First-principles data

## Ga$_{3}$Al$_{5}$PAs$_{7}$ [R3m], fixed In$_{3}$Al$_{5}$PAs$_{7}$ cell
r2SCAN+rVV10 results
computed direct band gap: 1.049 eV